DFT-HSE06 predicts that the F(O)-Zr(La) associate in hexagonal La2O3 (P-3m1) (in its lowest form at each charge) (remark: it may have changed its form; not checked against measurements) has an E_form(ε_biax = -2%) − E_form(ε_biax = 0), (001) plane, q = 0 of 12 meV.